Computed values

At the PBE0-D3(BJ)//ωB97X-D3(BJ) level, the gas-phase ligand-exchange reaction CoCl2 + AlI3 → CoClI + AlClI2 (remark: not checked against measurements) shows a ΔH_rxn at 298 K of -23.6 kJ/mol.

At the r²SCAN level, an O vacancy with added F near the interface of nitrided SiO2 on the polar faces of 4H-SiC (0.6 Å into the amorphous SiO2 from interface 2, the C face, (000-1), of 4H-SiC against nitrided SiO2) (remark: one site in one model; shallow levels aren't counted; its depth differs with its charge) shows a q at E_F = E_CBM (4H-SiC) of -1 e.

According to HSE06 on r2SCAN geometries, Ga-site Y at an a-type TED in gallium nitride [P6_3mc] (Burgers vector 1/3⟨11-20⟩, line along [0001], glide plane (1-100), core structure: 8 ring, one defect per 10.4 Å of line) (remark: not checked against measurements) has an equilibrium charge state q at the dislocation core for E_F = E_VBM + E_g/2 of 0.00 e and a thermodynamically stable defect charge state in bulk, midgap Fermi level of 0.00 e.

At the HSE level, La on Hf's site next to Ta on Hf's site in HfZrO4 [Pc] (polar orthorhombic phase, Hf and Zr in alternate (001) planes, charge -1, spin 1/2, about C1 symmetry, nucleus: Ta with 7 O at 1.97 to 2.32 Å, part of the defect and with the most spin) (remark: transition-metal guests' couplings missed their lab check; the orbital term is left out, and may be large; the isotropic part lacks core polarization; in a test radical the isotropic part was over 25% off the all-electron value) shows a ¹⁸¹Ta anisotropic hyperfine parameter b (A∥ = a + 2b) of -73.9 MHz.

According to r2SCAN+rVV10, the reaction CCTBA → CO* + C11H10Co2O5* (dissociative adsorption) on bare monoclinic HfO2(-111) (1.31 nm² surface cell) (remark: this method missed its lab check on barriers; a higher saddle may lie on the way; a lower path may exist; a more strongly bound state lies off this path) has an energy barrier measured from the adsorbed state of 2.35 eV and an overall energy barrier (largest rise from any state to a later one) of 2.35 eV.

According to optB88-vdW//rev-vdW-DF2, Zr(CH3O)(MeCp)2(CH3) adsorbed on Si-terminated ZrSi2(021) (axes c < a < b) (remark: the same calculation in rev-vdW-DF2 missed its lab check) has an energy of adsorption (negative = exothermic) of -1.50 eV and a reaction energy to form it from solid zirconium and gaseous CH4, H2O and H2 of 9.41 eV.

At the PBEsol on r2SCAN+rVV10 geometries level, a Wulff-shaped particle of α-PbO2-type (Pbcn) TiO2 (Δμ_H2O = -1.0 eV (vs. the gas-phase H2O molecule, 0 K), using only bulk and surface energies) (remark: the same calculation in r2SCAN+rVV10 missed its lab check; probably wrong, as the bulk phases come out in the wrong order) shows an equivalent sphere diameter above which it is more stable than the rutile (P42/mnm) phase (at that phase's density) of 9.2 nm.

According to r2SCAN+rVV10//rev-vdW-DF2, WO2Cl2 on tetragonal WSi2(112), Si-terminated, precovered with N(CH3)2 (4.0 nm⁻²) (surface cell area 1.24 nm²) (remark: the same calculation in rev-vdW-DF2 missed its lab check on clean surfaces; the surface itself rearranges; the layer rearranges into a higher form than its reference, and a lower one may exist) has an energy of adsorption (negative = exothermic) of -1.97 eV.

According to r2SCAN+rVV10, the reaction SiH2(NEt2)2 → SiH2(NEt2)* + NEt2* (dissociative adsorption) on clean α-quartz SiO2(0001) with its dangling bonds closed by Si-O-Si linkages (1.44 nm² supercell) (remark: another bond may react more easily; may be largely strain) has a product bond length r(Si–O) for the newly formed bond of 1.66 Å and a product bond length r(N–Si) for the newly formed bond of 1.72 Å.

According to HSE06 on r2SCAN geometries, MgZnO2 (Pmc2₁) with 12.5% Nb substitution for Mg (2.6×10²¹ cm⁻³) (ordered-alloy model without spin-orbit coupling, periodic arrangement of neutral dopant atoms, undoped bulk r2SCAN cell dimensions) (remark: not checked against measurements) has a calculated centre of gravity of the majority-spin impurity band in the band gap above the top of the valence band of 3.52 eV, a calculated bottom of the majority-spin impurity band in the band gap, measured from the valence band maximum of 3.50 eV, a calculated energy above E_v of the top of the majority-spin impurity band in the band gap of 3.54 eV, an occupied fraction of the impurity-derived majority-spin gap states of 100 %, a dopant (Nb) contribution to the spin-majority defect band in the gap of 80 % and a degree of localisation of the majority-spin in-gap impurity band on the atoms neighbouring Nb of 14 %.

At the r2SCAN+rVV10 level, SiMe3Cl adsorbed on fluorinated monoclinic ZrO2(001), with 7.5 bridging F per nm² (molecular adsorption, coverage 0.93 nm⁻²) (remark: not checked against measurements; at best metastable, as a reacted form is lower in r2SCAN+rVV10) shows an adsorption energy, defined as E(adsorbate/surface) − E(surface) − E(free adsorbate) of -0.80 eV.

According to r2SCAN-D4/SMD//B3LYP-D4 with 12 explicit outer waters, the aqueous half-reaction [WOF4(OH)]⁻ + H⁺ + e⁻ → [WOF4(H2O)]⁻ (remark: the method's mean absolute error on like measurements is 0.30 V) has a standard half-cell reduction potential versus SHE of -0.43 V.

At the HSE level, Be on B's site next to Mg on B's site in BN [F-43m] (in its lowest form at each charge) (remark: the pair may not be bound; not checked against measurements) shows a Fermi level above E_V at which the stable charge state changes between -1 and -2, for a hydrostatic volume change of -1.5% of 1.877 eV, a Fermi level above E_V at which the stable charge state changes between -1 and -2, for a hydrostatic volume change of +1.5% of 1.813 eV, a (-1/-2) transition level above the valence band maximum under -2% biaxial (001) in-plane strain, for the lowest-energy orientation of 1.860 eV, a (-1/-2) transition level above the valence band maximum under +2% biaxial (001) in-plane strain, for the lowest-energy orientation of 1.623 eV, a CTL (-1/-2) from the valence band edge at -1% strain, [110] uniaxial loading, most favourable orientation of 1.858 eV and a CTL (-1/-2) from the valence band edge at +1% strain, [110] uniaxial loading, most favourable orientation of 1.792 eV.

According to rev-vdW-DF2, Ga adatom on free-standing monolayer 2H-WS2 has a thermodynamically stable charge state with the Fermi level at mid-gap of 1 e.

According to HSE06//r2SCAN+rVV10, the reaction O(surface) + Br2(g) → 2 Br(surface) + 1/2 O2(g) on initially clean monoclinic WO3(001) with 1.8 O per nm² each replaced by 2 Br (1.08 nm² surface cell) (remark: not checked against measurements) has an average ΔE of reaction over the coverage range from zero to the present coverage of 1.35 eV.

At the ωB97X-D3(BJ) level, the transition state of the gas-phase protolysis NiCp(NO) + HI → NiI(NO) + CpH (singlet PES) (remark: spin-contaminated) shows an absolute value of the imaginary frequency of 614 cm^-1, a Hirshfeld charge of the first reactant fragment of -0.01 e and a magnitude of the net spin population on the first reactant's atoms of 0.02.

At the binary-encounter-Bethe (BEB) theory on G0W0 levels//ωB97X-D3(BJ) level, gaseous Se(NCO)2 (name: bis(isocyanato)selenium) (remark: not checked against measurements) shows a total electron-impact ionization cross section at 10 eV of 0.104 Å², a total electron-impact ionization cross section at 12 eV of 0.490 Å², a total electron-impact ionization cross section at 15 eV of 1.56 Å², a total electron-impact ionization cross section at 20 eV of 3.93 Å², a total electron-impact ionization cross section at 30 eV of 7.89 Å² and a total electron-impact ionization cross section at 50 eV of 11.6 Å².

At the PBEsol (partly with r2SCAN force constants) + T-matrix and Boltzmann transport level, interstitial Na in zinc-blende InP [F-43m] (charge +1, no free-carrier scattering) (remark: the same calculation in r2SCAN missed its lab check on dopants that give free carriers; the defect's scattering is probably a little low) shows a defect density threshold for 10% suppression of κ_ph at room temperature of 9.1e+18 cm^-3 and a defect density threshold for 50% suppression of κ_ph at room temperature of 1.4e+20 cm^-3.

At the r2SCAN+rVV10 with PBEsol's Born charges and ε∞ level, a SrTiO3/CaTiO3 superlattice (perovskite structure, (110) orientation) (3 and 1 cation planes in turn, stress-free, space group Pnc2, pseudocubic axes a ≤ b, single domain at 0 K and fixed strain) (remark: this method missed its lab check; the cell is polar, so this may be a frozen ferroelectric's response; omits the quantum motion that keeps real SrTiO3 non-polar) shows a k value normal to the layers between fields of ±1 MV/cm of 223, a polarization change ΔP_⊥ under 1 MV/cm applied normal to the layers of 19.69 μC/cm2 and a volumetric energy density on charging to 1 MV cm⁻¹ perpendicular to the layer planes of 7.33 J/cm³.

At the r2SCAN-D4//ωB97X-D3(BJ) level, the gas-phase dissociative electron attachment e⁻ + Zr(GeH3)(NMe2)3 → Zr(NMe2)3 + GeH3⁻ (remark: not checked against measurements) shows a thermochemical threshold at 0 K of 1.21 eV.

At the HSE level, aluminum at the yttrium position in cubic yttrium oxide (charge +2, spin 1, on the Y site with 6 O at a mean 2.28 Å, about C2 symmetry, nucleus: O with 3 Y at 2.24 to 2.34 Å, with the most spin, mean of 2 alike) shows a ¹⁷O hyperfine coupling (A_xx + A_yy + A_zz)/3 of -20.9 MHz, an A_dip(¹⁷O) (A∥ = A_iso + 2A_dip) of -60.4 MHz, a ¹⁷O quadrupolar coupling constant C_Q of -14.6 MHz, a η_EFG of 0.07, a Voronoi atomic spin population ρ of 0.817 electrons and an atomic s spin population ρ_s (PAW sphere) of 0.011 electrons.

According to r2SCAN-D4/SMD//B3LYP-D4, Si–Si bond cleavage in Si(OH)3-Si(SiH3)2GeH3 (SiGe cluster model) by H2O in aqueous solution (microsolvated by 3 additional waters, in pure water, associative channel) (remark: this method missed its lab check; the change with temperature is unreliable) has a common logarithm of the transition-state theory (TST) rate per bond per second in pure water at 80 °C of 1.7 and a common logarithm of the transition-state theory (TST) rate per bond per second in pure water at 160 °C of 2.4.

According to r²SCAN, a Zn atom (bonded to 4 O; 2.44 Å from the defect) at an O vacancy holding two H (charge +2; as one H on metal and a hydroxyl; the missing O was bonded to 4 Zn; nearest metals Zn at 1.9 Å, Zn at 2.0 Å, Zn at 2.2 Å, Zn at 2.4 Å and Zn at 2.7 Å) in a-InZnO (In:Zn = 1:5) (remark: not checked against measurements; a learned potential made the glass; without the cell's charged background, about 0.2 eV higher per unit of positive charge; with the core hole its sign may differ) has a ΔE_B(Zn 1s, initial state) with respect to the pristine-film Zn average of 0.39 eV and an initial-state contribution to the Zn 1s binding energy shift, referenced to the same atom with no defect present of 0.42 eV.

According to HSE, interstitial O near the interface of amorphous La2O3 on amorphous SiO2 (1.8 Å into the amorphous La2O3 from interface 1, bonded to 4 La at charge +2, bonded to 4 La at charge -2) (remark: one site in one model; includes a wider rearrangement of the stack; the defect moves or rebonds away from this site; not converged with the cell's size; this method missed its lab check) has a defect level (0/-2) above E_V of a-La2O3 of 1.79 eV, an energy from the 0/-2 transition level up to the amorphous La2O3 CBM of 2.93 eV, a defect level (0/-2) above E_V of a-SiO2 of 3.88 eV and an energy from the 0/-2 transition level up to the amorphous SiO2 CBM of 3.60 eV.

According to r²SCAN, an H atom (neighbours Ga at 1.68 Å (which has 4 O), Ga at 1.89 Å (4 O); nearest O at 2.56 and 2.60 Å) at an O vacancy holding one H (charge 0; as H on metal; the missing O was bonded to 2 In and 1 Ga; nearest metals Ga at 1.6 Å, In at 1.7 Å, Ga at 3.3 Å, In at 3.4 Å and Zn at 3.5 Å) in amorphous In-Ga-Zn-O (In:Ga:Zn = 2:1:2) (remark: not checked against measurements; a learned potential made the glass; it may ionize in a larger cell; this form is never the stable one in HSE06) has a ¹H Fermi contact hyperfine coupling of 97 MHz, a ¹H hyperfine coupling tensor principal component (smallest in magnitude) of 94.0 MHz, an intermediate-magnitude principal value of the ¹H hyperfine tensor of 94.0 MHz and a ¹H hyperfine interaction along the principal axis of strongest coupling of 104 MHz.

At the RPBE//rev-vdW-DF2 level, the reaction of adsorbed Rh(hfac) with adsorbed O to give adsorbed Rh(CF3C(O)CC(CF3)O) and adsorbed OH on Rh(100) (hfac: hexafluoroacetylacetonate) (remark: this method puts whole depositions too far uphill; a bond is so stretched that an adsorbate may be little more than its pieces; a ligand is bound by another atom than usual) shows a reaction energy with each species adsorbed separately of -0.15 eV.

At the rev-vdW-DF2 level, Al(CH3)3 on Al-terminated Al3Ti(110) with 15.0 F atoms per nm² preadsorbed (surface cell area 1.4 nm²) (remark: the surface itself rearranges; the layer has a lower arrangement that the search missed; may include a further rebuilding of the surface) shows a d_max(Al-C) within the adsorbate of 1.99 Å.

According to r²SCAN, nitrogen at the oxygen position next to hafnium at the aluminum position in alpha-alumina (charge state 0) has an atoms-in-molecules (AIM) charge of one oxygen atom 3.1 Å from the defect's center of -1.68 e, a 2-atom average of the O net atomic charge (Bader) at 3.2 Å from the defect center of -1.67 e, an atoms-in-molecules (AIM) charge of one oxygen atom 3.6 Å from the defect's center of -1.68 e, an atoms-in-molecules (AIM) charge of one oxygen atom 3.7 Å from the defect's center of -1.68 e and an atoms-in-molecules (AIM) charge of one oxygen atom 5.6 Å from the defect's center of -1.68 e.

At the r2SCAN+rVV10 level, Pca2₁ Hf0.5Zr0.5O2 with 3.12% Sr on cation sites, compensated by vacancies on 1.56% of O sites (ε_xx = ε_yy = +1% referred to the polar phase's (001) plane, this phase's own lowest-energy orientation, one SQS realization, Zr16Hf15SrO63) (remark: not checked against measurements) shows a short lattice constant of the pseudocubic cell of 5.024 Å, a b_pc (a_pc ≤ b_pc ≤ c_pc) of 5.097 Å and a longest pseudocubic axis of 5.314 Å.

According to r2SCAN+rVV10, one H2 molecule in vitreous SnO2 (deepest energy well in a single cell, centered 1.55 Å from the closest atom of the undisturbed matrix, with a closest contact of 2.14 Å between H and O) (remark: not checked against measurements; a learned potential made the glass; bonds of the glass change; for the intact gas, which may also react with the glass) has an E_sol (vs. free gas, < 0 if bound) of 0.21 eV and a ZPE correction to E_sol of 0.16 eV.

According to PBEsol ΔSCF on r2SCAN+rVV10 geometries, a C atom (bonded to 3 H and N; one of 6 alike) of intact adsorbed HfCp(NMe2)3 on clean Pt(111) (at a coverage of 0.94/nm²) (remark: not checked against measurements) has a chemical shift ΔE_b of the C 1s core level, vacuum-referenced by adding the adsorbate-free surface's work function, relative to C bound to 3 H and N in an isolated HfCp(NMe2)3 molecule of 0.21 eV.

According to rev-vdW-DF2, N2O* → N2* + O* on Mo(110) precovered with 8.9 Cl/nm² (surface cell area 1.12 nm²) (remark: the barrier may be far too high, as the path may not begin at the reactant's lowest pose; the layer rearranges into a higher form than its reference, and a lower one may exist) has a N–O distance in the transition state, breaking bond of 1.35 Å, a magnitude of the imaginary vibrational wavenumber at the saddle point, slab kept rigid of 99 cm^-1, a net QTAIM charge on the adsorbate in the transition state of -1.31 e and a zero-point energy correction to the forward activation energy of -0.05 eV.